First-principles data

When Cs2SI2Br4 [I4/mmm] is calculated with PBEsol+D3(BJ), the me* is 0.37 m_e.

We ran PBEsol on Sc2In2GaN5 [R-3m, No. 166] and found that its B0 is 200 GPa.

We ran rev-vdW-DF2 on InGa2S3 [C2/m, No. 12] and found that its volume is 23.4 Å³ per atom.

When Ge4SSe3 [Pm, No. 6] (-1% strain applied along the [010] axis) is calculated with r2SCAN+rVV10, the first-shell Se bond distance (max.) is 2.572 angstrom and the average transverse strain is 0.524 %.

When C14H10N2 [P21/c, No. 14] is calculated with DD-RSH-CAM, the calculated smallest direct gap is 4.592 eV.

We ran PBEsol on Mo12As3P [Fm-3, No. 202] and found that its calculated VBM–CBM gap is 0.00 eV.

We ran TPSS on MgSr [Pm-3m, No. 221] and found that its volume is 36.4 Å³ per atom.

We ran PET-OMAD-S+D3(BJ) (machine-learned potential) on Zr3Hf2S7Se3 [P3m1, No. 156] (remark: without LO-TO splitting) and found that its highest Γ-point phonon frequency is 351 1/cm.